Computed values

formula  symmetry  theory  hyperbolic spectral bandwidth Δ(ħω) [eV]  absorptive part ε_2 of the interband dielectric function averaged from 800 to 2500 nm
Sc2AsTe  R-3m  DFT (r2SCAN)  0.36  4.8
Ba-Au-Zn compound Ba3Au3Zn2  #63  DFT (r2SCAN)  0.00  36
zirconium ruthenium silicide Zr6RuSi2  #189  DFT (r2SCAN)  0.00  46
YPtAl3  P21/m  DFT (r2SCAN)  0.00  30
lanthanum nickel silver silicide LaNiAgSi2  #129  DFT (r2SCAN)  0.00  24
Y-Pt-Ga compound YPt2Ga  #194  DFT (r2SCAN)  0.00  38
Ca-Rh-Pd compound CaRhPd  #74  DFT (r2SCAN)  0.00  45
Ca2AgNiN2  Pmmm  DFT (r2SCAN)  1.37  1.5
Ti-Nb-Pd compound Ti3NbPd2  #123  DFT (r2SCAN)  0.00  51
Nb4AgAu5  P4/mmm  DFT (r2SCAN)  0.00  44
strontium rhodium gold carbide Sr2RhAuC  #123  DFT (r2SCAN)  0.00  8.3
yttrium zinc germanide Y2Zn3Ge  #69  DFT (r2SCAN)  0.00  26
magnesium gold phosphide MgAuP  #156  DFT (r2SCAN)  0.00  5.0
Y-Pd-Pt compound Y3Pd2Pt  #11  DFT (r2SCAN)  0.00  33
Hf-Zn compound HfZn2  #194  DFT (r2SCAN)  0.00  38
Sc-Mg compound Sc6Mg7  #166  DFT (r2SCAN)  0.00  31